Crystal, System, Theory, Remark, Result
interstitial nitrogen near the interface between amorphous SiO2 and the underlying amorphous InGaZnO4, "1.8 Å into the amorphous InGaZnO4 from interface 2, bonded to 1 Ga + 2 O at charge +3, bonded to 1 In + 1 O + 1 Si + 1 Zn at charge -1", DFT-HSE06, one site in one model; not converged with the cell's size; this method missed its lab check; includes rebonding, vertical level above valence band of amorphous InGaZnO4 (charge +3 to +2) 2.97 eV; relaxation energy after the vertical transition (charge +3 to +2) 1.78 eV; vertical level above valence band of amorphous InGaZnO4 (charge +2 to +3) 0.24 eV; relaxation energy after the vertical transition (charge +2 to +3) 0.96 eV; mass-weighted displacement ΔQ between the charge states (+3/+2) 6.8 amu^½ Å
interstitial oxygen near the interface between amorphous HfO2 and the underlying amorphous InGaZnO4, "in a-InGaZnO4 1.1 Å from interface 1, nearest neighbours 1 Hf + 1 O + 1 Zn when q = +2, 2 In + 1 Zn when q = -2", DFT-HSE06, one site in one model; the glass itself may hold the carrier; includes a wider rearrangement of the stack; the defect moves or rebonds away from this site; not converged with the cell's size; this method missed its lab check; includes rebonding, vertical level above valence band of amorphous InGaZnO4 (charge -1 to -2) 3.10 eV; relaxation energy after the vertical transition (charge -1 to -2) 1.33 eV; vertical level above valence band of amorphous InGaZnO4 (charge -2 to -1) 0.49 eV; relaxation energy after the vertical transition (charge -2 to -1) 1.28 eV; mass-weighted displacement ΔQ between the charge states (-1/-2) 10.2 amu^½ Å
W-on-Ga substitutional defect near the amorphous Al2O3/amorphous InGaZnO4 heterointerface, "distance to interface 2 = 0.6 Å, in a-InGaZnO4, O coordination number 5", DFT-HSE06, one site in one model; one charge is only metastable; the glass itself may hold the carrier; not converged with the cell's size; an unsure charge correction; includes rebonding, vertical level above valence band of amorphous InGaZnO4 (charge +2 to +3) 1.27 eV; relaxation energy after the vertical transition (charge +2 to +3) 1.71 eV; mass-weighted displacement ΔQ between the charge states (+3/+2) 19.4 amu^½ Å